Simulation summary

According to HSE06 ΔSCF on r2SCAN+rVV10 geometries, a Si atom (bonded to N and 3 C) of intact adsorbed SiMe3(NMe2) on fluorinated (001)-oriented m-HfO<sub>2</sub> slab with 7.6 bridge-bonded F atoms per nm² (coverage 0.95 per nm²) (remark: not checked against measurements; one of several forms of this termination; the surface is metastable, as it has a lower form) has a chemical shift of the silicon 2p3/2 binding energy relative to Si with one N and 3 C neighbours in N,N-dimethyltrimethylsilylamine vapour of 0.51 eV.
At the PBEsol ΔSCF on r2SCAN+rVV10 geometries level, a Si atom (in a molecule with no bond to the surface; bonded to 2 H and 2 N) of intact adsorbed SiH2(NMe2)2 on α-cristobalite SiO2(101) with 4.9 single silanols per nm² (coverage 0.61 per nm²) (remark: not checked against measurements) shows a core-level Si 2p3/2 binding-energy shift (relative to Si bonded to 2 H and 2 N in gaseous SiH2(NMe2)2) of 0.46 eV.